Q: What does r²SCAN+rVV10 give for AgIn5Te8 in F-43m?
A: The occupied Te 5s band center relative to the Fermi level is -10.79 eV, the Te 5p electron count per atom (filled states) is 4.4 and the occupied Te 5p band center relative to the Fermi level is -2.18 eV.

Q: What does r²SCAN+rVV10 give for Ce3MnBi5 in P63/mcm?
A: The occupied Bi 6s band center relative to the Fermi level is -10.76 eV, the Bi 6p electron count per atom (filled states) is 3.5 and the occupied Bi 6p band center relative to the Fermi level is -2.34 eV.

Task: estimate the DFT-r2SCAN result for SnNb3Se6 in P6322.
Answer: occupied Se 4p band center relative to the Fermi level -3.40 eV

Task: estimate the DFT-r2SCAN result for Ag2AsS2 in C2/m.
Answer: occupied S 3p band center relative to the Fermi level -3.61 eV

Task: estimate the r²SCAN+rVV10 result for Sn3AsSe2 in I4/mmm.
Answer: occupied As 4p band center relative to the Fermi level -3.07 eV, Se 4p electron count per atom (filled states) 4.5 and occupied Se 4p band center relative to the Fermi level -3.48 eV

Task: estimate the r²SCAN+rVV10 result for Rb2MnAlSe4 in Fddd.
Answer: occupied Se 4p band center relative to the Fermi level -2.24 eV

Q: What does r²SCAN+rVV10 give for AmScSb in P4/nmm?
A: The occupied Sb 5s band center relative to the Fermi level is -9.88 eV, the Sb 5p electron count per atom (filled states) is 3.7 and the occupied Sb 5p band center relative to the Fermi level is -3.11 eV.

Task: estimate the r²SCAN+rVV10 result for BaAu2AlSe4 in I222.
Answer: occupied Se 4p band center relative to the Fermi level -2.66 eV

Q: What does r²SCAN+rVV10 give for WMo3Te2Se2S4 in P3m1?
A: The occupied Te 5p band center relative to the Fermi level is -3.60 eV, the Se 4p electron count per atom (filled states) is 4.2, the occupied Se 4p band center relative to the Fermi level is -3.92 eV, the S 3p electron count per atom (filled states) is 4.3 and the occupied S 3p band center relative to the Fermi level is -4.71 eV.

Q: What does DFT-r2SCAN give for Y6C2AsS3 in C2/m?
A: The occupied As 4p band center relative to the Fermi level is -2.96 eV, the S 3p electron count per atom (filled states) is 4.7 and the occupied S 3p band center relative to the Fermi level is -4.63 eV.

Task: estimate the r²SCAN+rVV10 result for BaIn3Bi3 in R-3.
Answer: occupied Bi 6s band center relative to the Fermi level -10.92 eV, Bi 6p electron count per atom (filled states) 3.5 and occupied Bi 6p band center relative to the Fermi level -2.59 eV

Q: What does r²SCAN+rVV10 give for La6SiSb2Te3 in C2/m?
A: The occupied Sb 5s band center relative to the Fermi level is -9.18 eV, the Sb 5p electron count per atom (filled states) is 3.7, the occupied Sb 5p band center relative to the Fermi level is -2.31 eV, the Te 5s electron count per atom (filled states) is 1.6, the occupied Te 5s band center relative to the Fermi level is -11.89 eV and the Te 5p electron count per atom (filled states) is 4.5.